{"formula": "C14Cl8S2", "sg": "P21/c", "xc": "LDA", "enthalpy of formation [eV/atom]": -0.04}
{"formula": "AsIrTe", "sg": "Pca2_1, orthorhombic", "xc": "PET-MAD-S 1.6 (machine-learned potential)", "enthalpy of formation [eV/atom]": -0.51}
{"formula": "FeAlSi2 (iron aluminum silicide)", "sg": "Cmcm, orthorhombic", "xc": "TPSS", "remark": "doubtful: it includes the strain energy of another functional's geometry", "enthalpy of formation [eV/atom]": -0.34}
{"formula": "GeSc2Se", "sg": "Fmmm, orthorhombic", "xc": "r2SCAN", "enthalpy of formation [eV/atom]": -1.44}
{"formula": "Ag-Pd-Au-In compound AgPdAu2In", "sg": "P3m1, trigonal", "xc": "HSE06", "enthalpy of formation [eV/atom]": -0.18}
{"formula": "VW2AlC2 (vanadium tungsten aluminum carbide)", "sg": "P6_3/mmc, hexagonal", "xc": "PET-OMat-S (machine-learned potential)", "enthalpy of formation [eV/atom]": -0.23}
{"formula": "Ag7AuGa2Sb (silver gold gallium antimonide)", "sg": "Cm, monoclinic", "xc": "WC", "remark": "doubtful: it includes the strain energy of another functional's geometry", "enthalpy of formation [eV/atom]": -0.01}
{"formula": "SrPdS2O", "sg": "Cmcm", "xc": "rMS-RPBEl", "remark": "doubtful: it includes the strain energy of another functional's geometry", "enthalpy of formation [eV/atom]": -0.89}
{"formula": "RhCo3Ni2", "sg": "Amm2", "xc": "LDA", "remark": "doubtful: it includes the strain energy of another functional's geometry", "enthalpy of formation [eV/atom]": 0.07}
{"formula": "Cl5CsFTcTl", "sg": "P4mm, tetragonal", "xc": "SCAN+rVV10", "remark": "doubtful: it includes the strain energy of another functional's geometry", "enthalpy of formation [eV/atom]": -1.47}
{"formula": "CoPt4Ge3", "sg": "I4/mmm", "xc": "r2SCAN", "enthalpy of formation [eV/atom]": -0.10}
{"formula": "Ni2BiSbO8", "sg": "Imm2", "xc": "r2SCAN+rVV10", "remark": "doubtful: it includes the strain energy of another functional's geometry", "enthalpy of formation [eV/atom]": -1.18}